formula & symmetry & case & method & remark & result \\
\hline
β-phase Si$_3$N$_4$ (0001) surface with areal densities of 6.0 NH$_2$/nm² and 6.0 NH/nm² & - & band of the wag of CH2 bonded to C and N (mixed with the umbrella of CH3 bonded to C; one mode per cell) at the reacting site after the step N-Hf(NH2)(NEtMe)2* + NH3 → N-Hf(NH2)2(NEtMe)* + HNEtMe (earlier: Hf(NEtMe)4 binds at N-H and loses NEtMe as HNEtMe, then NH3 replaces the grafted group's NEtMe with NH2, releasing HNEtMe), slab model with a cell area of 1.5 nm² & PBEsol & such values missed their lab check in r2SCAN+rVV10; the product may have lower forms & harmonic wavenumber 1334 cm-1 \\
Ta2N & P-31m & P trapped at a vacancy of Ta, P next to 5 Ta and 1 N, host N displaced off the lattice sites, including the vacancy's formation, P taken from P2 gas, removed Ta referred to the pure element & r²SCAN+rVV10 on rescaled r²SCAN geometries & not checked against measurements & solution energy (without zero-point energy) 1.38 eV; solution energy (with zero-point energy from r2SCAN) 1.43 eV \\
Zr substituting for one Mo atom at a depth of 3.0 Å in Mo(100) & - & - & BEEF-vdW on rescaled rev-vdW-DF2 geometries & the same calculation in rev-vdW-DF2 missed its lab check on pure metals & substitution energy (Zr taken from solid Zr, Mo returned to solid Mo) -0.21 eV; segregation energy (from the like site 4.6 Å deep, negative if this site is favored) -0.38 eV \\
a Si dangling bond (backed by two Si and one O) near the interface of HfSiO4 on Si(001) & - & 0.7 Å into the Si from interface 1, the upper (001) face of Si against HfSiO4, total charge 0, reaction: among the atoms of Si• + HCl, a step that breaks O-Hf and O-H and forms Si-H and Si-Cl & HISS & one path at one site in one model; the start was held apart, and is no minimum; not checked against measurements & energy of the initial state relative to the neutral dangling bond alone and HCl in the gas 0.82 eV \\
reaction AlH(N(CH$_3$)$_2$)2* → AlH(N(CH$_3$)$_2$)* + N(CH$_3$)$_2$* on Al/Ru-terminated RuAl(110) & - & - & RPBE//rev-vdW-DF2 & - & activation barrier from the adsorbed reactant 0.34 eV; energy of the transition state relative to the gas-phase reactant -1.43 eV \\
sphalerite ZnSe & - & K in an interstitial position & DD-RSH-CAM + a hydrogenic model with r²SCAN's band mass & a lower state may be missing; this method missed its lab check & transition level above valence band (+1/0) 3.06 eV; transition level below conduction band (+1/0) 0.02 eV \\
isolated slab with 8 metal-atom layers built from bulk P21/c HfO$_2$ in the (-101) orientation & - & H$_2$O coverage of 4 per 35 Å² on each side & one-shot HSE06 on r²SCAN+rVV10 orbitals and geometries & not checked against measurements & energy relative to the bulk monoclinic (P21/c) phase and free H2O at 0 K -124.3 meV per cation \\
polar Pca2_1 HfO$_2$(001) slab between the (110) faces of two tungsten electrodes shorted together & - & 8 cation planes thick, bcc W strained to fit the film, abrupt single-domain model, polarization counted from cubic fluorite, with 1/2 H added for each outermost cation at its top interface, polarized toward the top interface, at the interface that the polarization points toward & r²SCAN+rVV10 & not checked against measurements & greatest height of the film's O beyond its outermost cations 0.87 Å \\
amorphous SiO2 with 4.1 OH per nm² & - & surface O atom (bonded to Si, and to W of the adsorbate; 0.5 Å below the adsorbate-free surface's top heavy atom; one of 2 alike) beside the adsorbed product of the step O-H* + O-WCl5* → (O)2WCl4* + HCl (earlier: WCl6 binds at O-H and loses Cl as HCl), coverage 0.69 per nm² & r²SCAN ΔSCF on r²SCAN+rVV10 geometries & its lab check passed, but had no case like this; one small patch, and a learned potential made the glass; the surface is metastable, as it has a lower form; the product may have lower forms & core-level O 1s binding energy (from the vacuum level of the adsorbate-free surface, calibrated to one measured line) 537.68 eV; core-level O 1s binding-energy shift (relative to the substrate's own line) -0.52 eV; initial-state part of the O 1s shift (relative to the substrate's own line) 0.69 eV; final-state (screening) part of the O 1s shift (relative to the substrate's own line) -1.21 eV \\
wurtzite GaN & P6$_3$mc, hexagonal & Ca at the Ga position next to Ca at the Ga position, charge -1, spin 1/2, about Cs symmetry, nucleus: Ga with 4 N at 1.93 to 1.95 Å, 4.66 Å from the atom with the most spin, mean of 2 alike & DD-PBE0 on HSE06 geometries & - & quadrupole coupling eQVzz/h of ⁶⁹Ga -3.99 MHz; net spin on the atom (in its Voronoi cell) 0.003 electrons \\
the reaction Si2H6* + Cl* → SiH3SiH2* + HCl* on Si-terminated NiSi2(111) precovered with 8.7 Cl per nm² & - & 1.15 nm² cell & r²SCAN+rVV10//rev-vdW-DF2 & the same calculation in rev-vdW-DF2 missed its lab check on clean surfaces' barriers; the barrier may be too high, as the path starts above the reactants' lowest state; the surface itself rearranges; the layer rearranges into a higher form than its reference, and a lower one may exist; a lower path, on which other bonds change too, may exist & energy of the transition state less that on the clean surface, both relative to the gas 2.94 eV \\
the aqueous cleavage of the Al-N bond of AlCl2(H2O)-NHAl(OH)2(H2O) (a cluster model of AlN) by water & - & 3 further explicit waters, in pure water, hydrolysis & ωB97M-V/SMD//B3LYP-D4 & this method missed its lab check; the change with temperature is unreliable; the metal has fewer neighbors than in many solids, so may react far more easily than its film; the metal may hold too few waters; ωB97M-V's barriers on metals are below measured ones; forms with a further bridge, which can be much lower, were left out & Gibbs energy barrier at 80 °C (largest rise from the reactants or any minimum reached first) 62.2 kJ/mol; log10 of the Eyring rate per bond in s⁻¹ (80 °C, in pure water) 3.7; Gibbs energy barrier at 160 °C (largest rise from the reactants or any minimum reached first) 65.0 kJ/mol; log10 of the Eyring rate per bond in s⁻¹ (160 °C, in pure water) 5.1 \\
Ge_N-doped cubic BN (F-43m) at 6.25% N-site occupancy (5.3×10^21 cm^-3) & - & periodic dopant array, charge state q = 0, cell fixed to the undoped r2SCAN lattice, local symmetry -43m, no SOC & LAK on r²SCAN geometries & not checked against measurements; another form is close in energy, and other methods may prefer it; its carriers are neither clearly free nor bound; the valence band edge is ill-defined & shift on doping of the lowest level into which the valence band edge splits (majority spin) -0.784 eV; spectral weight of the lowest level into which the valence band edge splits (majority spin) 59 %; shift on doping of the second-lowest level into which the valence band edge splits (majority spin) 2.083 eV; spectral weight of the second-lowest level into which the valence band edge splits (majority spin) 34 % \\
wz-ZnS with a cation-site Cd concentration of 50% & - & 0 GPa, one Zn$_{24}$Cd$_{24}$S$_{48}$ quasirandom supercell, lowest of the unconstrained ferroelectric switching paths found, 48 formula units & r²SCAN+rVV10 & - & volume per cation site (at the transition state) 45.09 Å³; c/a ratio (at the transition state) 1.630; theoretical band gap (at the transition state) 2.04 eV \\
amorphous In-Zn oxide (In:Zn = 1:2) & - & Zn atom (with a share of the trapped electrons; neighbours O at 1.94, 1.95 and 2.00 Å; nearest metal In at 2.61 Å; 3.31 Å from the defect) at interstitial H (charge -1; as a hydroxyl; nearest metals In at 2.5 Å, In at 2.6 Å, In at 2.8 Å, In at 2.9 Å and In at 3.3 Å) & r2SCAN & a learned potential made the glass; metals trap two of the electrons, and in HSE06 such forms are almost never as stable as charge +1; includes a lasting rearrangement of the glass & gain of s electrons in the atom's sphere (relative to the same atom without the defect) 0.07 \\
NbSi$_2$ & P6$_2$22, hexagonal & freestanding (10-11) thin film (t = 0.78 nm), 20 atomic layers, symmetric Si termination, as-cut d$_{12}$ = 0.67 Å to the subsurface Si layer & r2SCAN & not checked against measurements; partly reconstructed from the ideal cut & excess energy over the bulk crystal (0 K, surplus atoms referred to diamond Si) 0.483 eV/atom; excess energy per nominal surface area (0 K, surplus atoms referred to diamond Si) 2.07 J/m² \\